Simulation summary

| Formula | System | Functional | Remark | Result |
|---|---|---|---|---|
| a (110) superlattice of rock-salt SrO and BaO | 3 and 1 cation planes in turn, stress-free, space group Pmmm, pseudocubic axes a ≤ b, single domain at 0 K and fixed strain | DFT (LDA) | not checked against measurements | orientationally averaged static dielectric constant 39.0; out-of-plane ε_s 28.3; a-axis static dielectric constant 43.1; static relative permittivity along the b axis 43.1; c-axis static κ 30.9 |
| polar orthorhombic HfO2 (space group 29) with cation-site Ca at 3.12% and compensating O vacancies on 1.56% of the O sublattice | (111) layer biaxially strained by -2%, one Hf31CaO63 quasirandom cell, no configurational averaging | r2SCAN+rVV10 | not checked against measurements | average low-frequency dielectric constant at constant strain 20.0; out-of-plane static dielectric constant at fixed strain 21.7; average high-frequency dielectric constant ε_∞ 4.68; κ along the long axis a (static, fixed strain) 17.8; static relative permittivity ε_r along the b axis at constant strain 20.9; ε_c at fixed strain (static, polar axis) 21.4 |